- H-transfer step from adsorbed CH3CH2CH2CH3 to the Ru(10-11) surface, CH3CH2CH2CH3* → CH3CH2CH2CH2* + H*: rev-vdW-DF2 (remark: this method missed its lab check) activation energy (E_a) relative to the adsorbed reactant state 0.54 eV, transition-state energy referenced to the vapour-phase reactant -0.06 eV